Simulation summary

At the HSE06 on r²SCAN geometries level, an In atom (neighbours O at 2.08, 2.15, 2.17, 2.22, 2.31 and 2.32 Å; nearest metal Zn at 3.23 Å; 2.85 Å from the defect) at interstitial H (charge +1; as a hydroxyl; nearest metals Zn at 2.6 Å, In at 2.7 Å, In at 2.8 Å, Ga at 3.2 Å and Ga at 3.2 Å) in low-density amorphous InGaZnO4 (5.53 g/cm³) (remark: such values missed their lab check, which had only other elements; a learned potential made the glass; includes a lasting rearrangement of the glass) shows a ¹¹⁵In quadrupolar coupling constant C_Q of -259 MHz and an asymmetry ηQ of the quadrupole coupling tensor of 0.82.

According to PBEsol + Landauer transport, Sn at the Σ5 (310)[001] symmetric tilt grain boundary in fcc Rh (substituting for Rh, 1.09 solute atoms per nm²) (remark: the same calculation in r2SCAN missed its lab check on pure metals' clean boundaries; may not be converged) has an added area-specific resistance vs. the undoped boundary of -0.002 fΩ m², a resistance-area product of 0.541 fΩ m², an electron reflection coefficient R (mean) of 56.0 % and a Landauer conductance divided by cross-sectional area of 1.035 ×10¹⁵ S/m².

At the rev-vdW-DF2//r²SCAN+rVV10 level, the etch step Cl2(g) → Cl (on 1 Al) + Cl (on 1 O) (Cl2 breaking its Cl-Cl bond) on clean α-Al2O3(0001) (1.37 nm² cell) (remark: not checked against measurements) shows an adsorption energy before reaction (negative if bound) of -0.64 eV and an energy of the product relative to the separated reactants of -0.77 eV.

At the r²SCAN+rVV10 level, a Co interstitial defect (Co_{i}) in AlSb (remark: this charge state isn't settled) shows a net atomic charge of Co from Bader analysis, defect charge state +1 of 0.13 e, a net atomic charge of Co from Bader analysis, defect charge state 0 of -0.23 e and a net atomic charge of Co from Bader analysis, defect charge state -2 of -1.50 e.

At the PBEsol level, a 5-atom Ir cluster on monolayer MoS2 (lowest form found, unreacted with the surface) (remark: the same calculation in r2SCAN+rVV10 missed its lab check; rests on an intact structure that is metastable against reacting with the surface; the program warned about an electronic state) shows an energy required to break up into separate 3- and 2-atom clusters on the surface of 3.08 eV.

At the PBEsol + Landauer transport level, Ag segregated at the fcc Cu Σ5 (210)[001] symmetric tilt GB (substituting for Cu, 7.0 solute atoms per nm²) (remark: the same calculation in r2SCAN missed its lab check on pure metals' clean boundaries) shows an added area-specific resistance vs. the undoped boundary of 0.098 fΩ m², a resistance-area product of 0.238 fΩ m², an electron reflection coefficient R (mean) of 21.6 % and a Landauer conductance divided by cross-sectional area of 0.9087 ×10¹⁵ S/m².

At the r²SCAN+rVV10 level, a short-circuited Nb(110)/wurtzite Al0.67Sc0.33N(0001)/Nb(110) capacitor (8 cation planes thick, ordered alloy with zigzag chains of the rarer cation, bcc Nb strained to fit the film, abrupt single-domain model, at the interface that the polarization points toward) (remark: not checked against measurements; the electrode is strained by up to 5.1%) shows a height of the first electrode layer above the film's outermost cations of 2.41 Å, a corrugation of the electrode plane nearest the film of 0.49 Å, a total Bader charge in the interface-side half of the electrode slab of -0.35 e/nm², a mean QTAIM charge of the outermost N atoms in the film of -2.23 e and a largest outward offset of the film's N from its terminal cation layer of -0.39 Å.

According to HSE06-D3(BJ)//r²SCAN+rVV10, the reaction Hf-O-H* + SiH3(NiPr2) → Hf-O-SiH3* + HNiPr2 (next cycle's ligand exchange; following O-H* + HfCl4 → O-HfCl3* + HCl and then O-HfCl3* + H2O → O-HfCl2(OH)* + HCl and then O-HfCl2(OH)* + H2O → O-HfCl(OH)2* + HCl and then O-HfCl(OH)2* + H2O → O-Hf(OH)3* + HCl; the grafted Hf is bonded to one O and one OH of the surface) on α-cristobalite SiO2(101) with 4.9 single silanols per nm² (1.63 nm² cell) (remark: not checked against measurements) has an adsorption energy before reaction (negative if bound) of -0.85 eV, a net reaction energy including product desorption, from separated reactants to separated products of -0.73 eV, an energy change from the separated reactants to the separated products, at the energetically preferred site found of -0.84 eV, a product-complex energy relative to the separated reactants (products adsorbed, not yet desorbed) of -1.49 eV and an E_des (product) of 0.75 eV.

At the optB88-vdW//r²SCAN+rVV10 level, the reaction [C4H9S]* + Hf(OtBu)4 → OtBu* + [C4H9S]Hf(OtBu)3 (Hf(OtBu)4 = tetrakis(tert-butoxo)hafnium) at a full inhibitor layer of butanethiol (bound by BuSH + OH* → C4H9S* + H2O; 3.3 per nm²) on amorphous HfO2 with 6.7 OH per nm² (1.19 nm² cell) (remark: not checked against measurements; one patch of a glass that a learned potential made) shows a reaction energy with the products still adsorbed, referenced to the separated reactants of -0.94 eV.

At the scalar-relativistic CCSD(T) level, the Ca–Sc pair (neutral atoms, isolated) (lowest electronic state found, spin-unrestricted) (remark: unlike r2SCAN's) shows an excess of α over β electrons at an interatomic distance of 0.3 Å of 1, an excess of α over β electrons at an interatomic distance of 1.8 Å of 1, an excess of α over β electrons at an interatomic distance of 2.4 Å of 1 and an excess of α over β electrons at an interatomic distance of 2.6 Å of 3.

According to RPBE//rev-vdW-DF2, splitting of chemisorbed SiH2CH3 into adsorbed SiHCH3 and a hydrogen adatom on Si-terminated Mo5Si3(110) (remark: not checked against measurements) has a reaction energy E_rxn, non-interacting separate adsorbates of -0.03 eV.

According to optB88-vdW//rev-vdW-DF2, SiHN(C(CH3)(NCH(CH3)2))(CH(CH3)2)* → iPr-amd* + SiH* on the Co/Si-terminated CoSi(100) surface (iPr-amd: N,N'-diisopropylacetamidinate) (remark: not checked against measurements) has a reaction energy E_rxn, non-interacting separate adsorbates of -0.21 eV.

At the ωB97M-V/SMD//B3LYP-D4 with no outer waters level, the [Au(C6H5N3)(OH)(H2O)2]2+ cation in aqueous media (square planar, singlet, ligand bound by 1 ring N, protonated at ring N; ligand, in any protonation state: benzotriazole) shows an ε_HOMO of -9.680 eV, a LUMO eigenvalue (state may have diffuse character) of -1.833 eV, a solvation free energy (continuum model) of -864.8 kJ/mol and a total dipole moment (COM origin) of 8.29 D.

At the RPBE level, vacancy-assisted diffusion of substitutional In on Co sites in fluorite-type CoSi2 (path: the lowest for long-range travel) (remark: not checked against measurements) shows an activation energy for migration of 2.79 eV, a migration volume ΔVm = ∂Em/∂P of 5.9 Å3, a minimum ∂Em/∂ε_biax over orientations, (001) plane, tensile strain positive of -87 meV/%, a dE_m/dε for in-plane biaxial strain, (001) plane (ε > 0 in tension, max. over orientations) of 20 meV/%, a minimum strain derivative of the migration barrier over orientations, uniaxial stress along [100] (tensile strain positive) of -56 meV/% and a (∂Em/∂ε)_max over orientations, uniaxial stress along [100], tension positive of 10 meV/%.

According to rev-vdW-DF2, the reaction CH3C(CH3)N* → CH3C(CH2)N* + H* on Mo(111) (remark: this method missed its lab check) has an energy barrier for the surface reaction from the adsorbed initial state of 0.44 eV.

At the RPBE//rev-vdW-DF2 level, the reaction Ru(Me-amd)2(CO)2* → Ru(Me-amd)(CO)2* + Me-amd* on Ru(0001) precovered with 10.1 H per nm² (1.59 nm² cell, Me-amd: N,N'-dimethylacetamidinate) (remark: the search may have missed a lower arrangement of the layer; DFT didn't follow the whole path; the clean surface's value is doubtful) shows a coverage-induced shift of the transition-state energy from its clean-surface value, both relative to the gas phase of 0.84 eV.

According to r²SCAN, interstitial B at the (112)[1-10] symmetric tilt grain boundary in C11b MoSi2 (4.89 solute atoms per nm²) has a shortest B–Mo interatomic distance of 2.21 Å, a shortest B–Si interatomic distance of 2.22 Å and an increase in normal expansion over the pure, solute-free grain boundary of 0.11 Å.

At the optB88-vdW//rev-vdW-DF2 level, the (101) RhSi surface (No. 62) (outer planes as cut: Si/Si/Si/Rh2 at depths of 0.0/1.1/1.6/1.8 Å, axes: 5.6 × 3.1 × 6.4 Å) (remark: not checked against measurements) shows a work function of 5.2 eV.

At the LDA on r²SCAN+rVV10 geometries level, a free-standing (101) film of 5 cation layers cut from non-polar orthorhombic (Pbcn) Hf0.5Zr0.5O2 (indexed on a 4.9 × 5.7 × 5.2 Å cell, Hf and Zr in alternate planes, bare) (remark: not checked against measurements; it may have no barrier to the lower form; only metastable) shows a surface energy σ (mean of both faces) of 1.8 J m⁻², an E − E(bulk monoclinic P21/c) of 1088.8 meV per cation and an absolute electrostatic potential energy difference between the vacuum regions on either side of the slab of 0.34 eV.

According to r²SCAN+rVV10, wurtzite-type AlN with magnesium substituted on 25% and tantalum on 12.5% of the cation sites ((0001) film at -3% biaxial strain, one quasi-random Al30Mg12Ta6N48 cell) has an effective number of nearest neighbors of Al of 3.9, a d_mean(Al), bond length of 1.874 Å, an effective number of nearest neighbors of Ta of 3.9, a d_mean(Ta), bond length of 1.933 Å, an effective number of nearest neighbors of Mg of 3.9 and a d_mean(Mg), bond length of 2.015 Å.

At the HSE06 level, H_i at the Si3N4/Al0.25Ga0.75N interface for both polarities of Al0.25Ga0.75N (5.4 Å into the amorphous Si3N4 from interface 2, the N face, (000-1), of Al0.25Ga0.75N against Si3N4, bonded to 1 N at charge +1, bonded to 1 Si at charge -1) (remark: one site in one model; shallow levels aren't counted) shows a most stable defect charge state with the Fermi energy at the valence-band maximum of Al0.25Ga0.75N of 1 e and a q (EF at Al0.25Ga0.75N CBM) of -1 e.

At the ωB97M-V/SMD//B3LYP-D4 with 12 explicit outer waters level, the aqueous half-reaction [MoOF2(OH)(H2O)2] + H⁺ + e⁻ ⇌ [MoF2(OH)2(H2O)2] (remark: the method's mean absolute error on like measurements is 0.19 V) shows an E⁰ vs. standard hydrogen electrode of -0.18 V.

According to transition-state theory on rev-vdW-DF2//r²SCAN+rVV10, the reaction Hf(OtBu)4 → Hf(OtBu)3* + OtBu* (Hf(OtBu)4 = tetrakis(tert-butoxo)hafnium) at a full inhibitor layer of pyridine (bound by pyridine → C5H4N* + ½ H2; 4.7 per nm²), less one molecule per cell, on clean W(110) (1.48 nm² cell, gas at 10 Pa) (remark: not checked against measurements; from a constrained structure, not a true saddle; the inhibitors move aside, over an unknown barrier; with estimated vibrations) has a log10 k_fwd (k_fwd in s⁻¹, adsorbed reactant) at 250 °C of -24.6.

At the HSE06 level, H_O (one H on an O site) in amorphous In-Ga-Zn oxide with In:Ga:Zn = 10:1:1 (mean over sites) (remark: a learned potential made the glass; not checked against measurements; in r2SCAN it would probably ionise first at some sites) shows a lowest Eb, metal-bound H → OH, single hop, charge +1 of 1.12 eV and a smallest activation energy for an elementary H jump between metal cations, charge state +1 of 1.63 eV.